Computed values

monoclinic gallium(III) oxide, complex formed by substitutional S on the O site and substitutional Zn on the Ga site, charge +3, at a 6-fold site of Ga and a 4-fold site of O, C1 but nearly Cs symmetry by r2SCAN meta-GGA -> mean distance from S to 2 O neighbours (for the defect's S) 1.579 Å, net spin moment 0 μB
baddeleyite-type hafnia, complex formed by substitutional S on the O site and substitutional Sn on the Hf site, charge +4, at a 3-fold site of O, C1 symmetry by r2SCAN meta-GGA -> mean distance from S to 2 O neighbours (for the defect's S) 1.566 Å, net spin moment 0 μB